{"formula": "amorphous SiO2 with 4.1 OH per nm²", "case": "loss peak (mostly the O-H stretch of hydrogen-bonded OH bonded to Si) in the infrared difference spectrum (after less before, reacting groups only, field normal to the surface, 20 cm-1 line width) of the step O-H* + (O)2Hf(C5H5)(NMe2)* → (O)3Hf(C5H5)* + HNMe2 (earlier: HfCp(NMe2)3 binds at O-H and loses NMe2 as HNMe2, then the grafted group loses NMe2 as HNMe2 to another O-H), 1.5 nm² cell", "xc": "r²SCAN+rVV10", "remark": "such values missed their lab check in r2SCAN+rVV10; one small patch, and a learned potential made the glass; the product may have lower forms", "ν̃_harm [1/cm]": 3601}
{"formula": "Si(111), with one OH on each top Si atom", "case": "band of the rock of CH3 bonded to Si (the 3rd highest in wavenumber of 3 such; one mode per cell) at the reacting site after the step O-H* + SiMe3(NMe2) → O-SiMe3* + HNMe2, 1.2 nm² cell", "xc": "rev-vdW-DF2", "remark": "an idealized termination; the product may have lower forms", "ν̃_harm [1/cm]": 669}